LDA run on NbTiO₄ (P4/mmm) finished: density of states within about 0.2 eV of the Fermi energy = 0.705 states/eV per atom, spin polarization ratio near the Fermi energy = 66.54 %, largest local spin magnetic moment μ_spin = 0.438 μB
GGA-PBEsol run on HfRhGe (P-62m), at 6 GPa finished: density of states within about 0.2 eV of the Fermi energy = 0.631 states/eV per atom
GGA-PBE run on Fe₃Ni₂ (P4/mmm) finished: density of states within about 0.2 eV of the Fermi energy = 0.683 states/eV per atom, spin polarization ratio near the Fermi energy = -37.37 %, largest local spin magnetic moment μ_spin = 2.634 μB [expt.: Fe0.6Ni0.4 (alloy, Fm-3m): ordered moment 2.44 μB (polycrystal, for Fe, 298 K, disordered, neutron scattering)]
AM05 run on HfCSi (Fdd2), at 1.5 GPa finished: density of states within about 0.2 eV of the Fermi energy = 0.245 states/eV per atom
GGA-PBE run on Ag₃CuIn₄ (Pmm2), +1.5% biaxial strain parallel to (001), zero out-of-plane strain finished: density of states within about 0.2 eV of the Fermi energy = 0.388 states/eV per atom
TPSS run on cubic perovskite BaMoO₃ (Pm-3m), under biaxial strain of +2% in the (110) plane (remark: doubtful: the k-mesh, or the interpolation on it, may be too coarse) finished: density of states within about 0.2 eV of the Fermi energy = 0.389 states/eV per atom
GGA-PBEsol run on CaCu₂Si₂ (I4/mmm) finished: density of states within about 0.2 eV of the Fermi energy = 0.303 states/eV per atom
PBEsol+U run on Co₂CO (P-6m2), lattice parameters set to Cr₂CO values finished: density of states within about 0.2 eV of the Fermi energy = 0.279 states/eV per atom, mean magnitude of the group velocity on the Fermi surface = 3.840 10⁵ m/s, spin polarization ratio near the Fermi energy = 25.40 %, largest local spin magnetic moment μ_spin = 1.871 μB
r²SCAN run on ordered Zr₀.₅Hf₀.₅Si₀.₅Ge₀.₅ (Pmm2), lattice parameters set to ZrTiSiGe values finished: density of states within about 0.2 eV of the Fermi energy = 0.348 states/eV per atom
GGA-PBEsol run on PdNiGe2 (Pmn21), -1% uniaxial strain along [001] finished: density of states within about 0.2 eV of the Fermi energy = 0.299 states/eV per atom, strain energy = 0.500 meV atom⁻¹, uniaxial stress σ (positive in tension) = -1.124 GPa
GGA-PBEsol run on PbSnGeTe₄, 2D sheet, +0.8% in-plane biaxial strain finished: density of states within about 0.2 eV of the Fermi energy = 0.517 states/eV per atom, strain energy = 0.575 meV atom⁻¹, average in-plane stress σ_2D (+ tensile, − compressive) = 0.621 N/m
GGA-PBEsol run on WTi₃Si₄ (Pm), +1% strain along the [100] axis, no transverse cell relaxation finished: density of states within about 0.2 eV of the Fermi energy = 0.566 states/eV per atom, strain energy = 1.424 meV atom⁻¹, uniaxial stress σ (positive in tension) = 3.378 GPa
TPSS run on C16 Zr₂Ni, under biaxial strain of +0.8% in the (001) plane finished: density of states within about 0.2 eV of the Fermi energy = 1.104 states/eV per atom
r2SCAN+D3(BJ) run on NbReS₂Se₂ (P-6m2), under biaxial strain of +3% in the (0001) plane finished: density of states within about 0.2 eV of the Fermi energy = 0.675 states/eV per atom, strain energy = 26.17 meV atom⁻¹, average in-plane stress (σ_xx + σ_yy)/2 (tensile > 0) = 6.827 GPa
r2SCAN+rVV10 run on HfTe₂ (P-3m1) finished: density of states within about 0.2 eV of the Fermi energy = 0.143 states/eV per atom
PBE+D3(BJ) run on ordered Ga₀.₅Al₀.₅BN₂ (P3m1) finished: density of states within about 0.2 eV of the Fermi energy = 0.336 states/eV per atom